DFT results

At the DFT (LDA) level, In4Al2B2Sb7As (space group Amm2) shows a formation energy of 0.1 eV/atom.
At the DFT-PBEsol level, tetragonal ordered Ga0.2Al0.8As (space group I-4) shows a hole mass (harmonic mean over directions) of 0.205 m_e.
At the DFT-PBE level, a S-on-F substitution (SF) in tetragonal CaCuF4 (space group I4/mcm) (on 1 of 16 sublattice sites) shows a net spin moment of the cell of 3 μB and a largest spin moment on one atom of 0.703 μB.
At the rev-vdW-DF2 level, neutral interstitial Mo (Mo_i) in 2H-MoS2 (space group P6_3/mmc) (supercell size: 24 atoms, chemical potential limit: S-rich) shows a formation energy of 5.4 eV.